crystal	space group	functional	result
C19H15ClN2O	P-1	r2SCAN+rVV10	average QTAIM atomic volume of C 10.6 Å3; average QTAIM atomic volume of H 5.9 Å3; average QTAIM atomic volume of O 16.2 Å3; average QTAIM atomic volume of N 15.5 Å3; average QTAIM atomic volume of Cl 30.5 Å3
TaTe4	P4/mcc	r2SCAN+rVV10	5d orbital population per Ta atom (occupied states) 4.1; DOS-weighted average of E − EF over occupied Ta 5d states -3.13 eV; 5s orbital population per Te atom (occupied states) 1.9; DOS-weighted average of E − EF over occupied Te 5s states -11.78 eV; 5p orbital population per Te atom (occupied states) 4.1; DOS-weighted average of E − EF over occupied Te 5p states -3.54 eV
C17H18O4S	P21	r2SCAN+rVV10	2p orbital population per C atom (occupied states) 2.9; mean energy of the filled carbon 2p states measured from the valence band edge -4.35 eV; 1s orbital population per H atom (occupied states) 0.7; mean energy of the filled hydrogen 1s states measured from the valence band edge -5.08 eV; 2p orbital population per O atom (occupied states) 4.7; mean energy of the filled oxygen 2p states measured from the valence band edge -3.86 eV
rubidium calcium magnesium antimonide Rb2CaMgSb2	P-4m2	r2SCAN+rVV10	band gap pressure coefficient 125 meV/GPa; calculated volumetric deformation potential of the energy gap -2.84 eV; calculated logarithmic volume derivative of the minimum direct bandgap -3.13 eV; modulus of hydrostatic compression 22.7 GPa
baddeleyite-type scandium oxyfluoride	-	r2SCAN with spin–orbit coupling	valence-band spin splitting 0.00 meV; k-linear spin-splitting coefficient of the valence band 0.00 eV Å; SOC-induced conduction-band spin splitting 0.00 meV; spin-splitting parameter α of the conduction band 0.00 eV Å
Ag4In2Ga5	Immm	r2SCAN meta-GGA	unscreened plasma energy of the conduction electrons 5.69 eV; minimum Drude plasma frequency over polarization directions 5.33 eV; lowest volume plasmon energy Ep 11.70 eV; −Re(ε)/Im(ε) at a wavelength of 633 nm 1.2; solar absorptance at zero transmittance 19 %; visible light transmission (VLT) through a 10 nm film 14 %
HgSr2SbAs	Cmc21	r2SCAN+rVV10	E_hull 3 meV atom⁻¹; cohesive energy Ec 3.12 eV/atom; density ρ 6.19 g/cc; energy of formation including the spin-orbit interaction -1.034 eV/atom
W2MnRh9 intermetallic	P4/mmm	r2SCAN meta-GGA	principal component of the electric field gradient at the tungsten site -0.04 ×10²¹ V/m²; principal component of the electric field gradient at the manganese site 0.97 ×10²¹ V/m²; asymmetry parameter η of the Mn EFG tensor 0.00; Mn quadrupolar coupling magnitude 7.71 MHz; highest nuclear quadrupole resonance frequency of manganese 2.31 MHz
CrAgGeS3	Cmcm	r2SCAN meta-GGA	bulk modulus B0 57 GPa
lanthanum gold silicide La3Au2Si3	Cmcm	r2SCAN meta-GGA	ε″ (interband, 3 eV) 12; ε″ (interband, 5 eV) 9.0
barium platinum tin silicide BaPtSn2Si	I4mm	r2SCAN meta-GGA	ε″ (interband, 0.5 eV) 47; ε″ (interband, 0.75 eV) 41; ε″ (interband, 1 eV) 33; ε″ (interband, 1.25 eV) 22; ε″ (interband, 1.5 eV) 15; ε″ (interband, 2 eV) 21
Ba2In3Sn4 intermetallic	Cmce	r2SCAN meta-GGA	Ba 5d PDOS at EF (states/eV/Ba atom) 0.31; In 5s PDOS at EF (states/eV/In atom) 0.071; In 5p PDOS at EF (states/eV/In atom) 0.14; Sn 5s PDOS at EF (states/eV/Sn atom) 0.060; Sn 5p PDOS at EF (states/eV/Sn atom) 0.53
LiRhI4O12	P-1	r2SCAN+rVV10	4d orbital population per Rh atom (occupied states) 7.2; mean energy of the filled rhodium 4d states measured from the valence band edge -2.05 eV; 5p orbital population per I atom (occupied states) 2.2; mean energy of the filled iodine 5p states measured from the valence band edge -6.10 eV; 2p orbital population per O atom (occupied states) 4.8; mean energy of the filled oxygen 2p states measured from the valence band edge -3.56 eV
Ba2AgAu3Sn4 intermetallic	P-4m2	r2SCAN meta-GGA	ε″ (interband, 3 eV) 11; ε″ (interband, 5 eV) 6.2
Ni2B	Fm-3m	r2SCAN meta-GGA	nearest-neighbour bond length d(Ni–B) 2.09 Å
OsSbAs	Pmn21	r2SCAN meta-GGA	DOS effective mass md* of the conduction band 1.4 m_0; conduction band effective density of states Nc at 300 K 4.1e+19 per cm³; E_CB2 − E_CB1 0.45 eV; hole effective mass mh* 1.0 m_0; DOS effective mass m*_DOS (holes) 4.3 m_0; valence band effective density of states Nv at 300 K 2.2e+20 per cm³